HSE06 ΔSCF on r²SCAN geometries run on tetragonal rutile SnO2, Zn_{Sn}-Nb_{Sn}, charge -1, atom: Nb with 6 O at 1.87 to 2.11 Å, part of the defect (remark: such values missed their lab check, which had only other elements) finished: core-level Nb 3d binding-energy shift (relative to Nb on Sn's site at charge +1) = -1.26 eV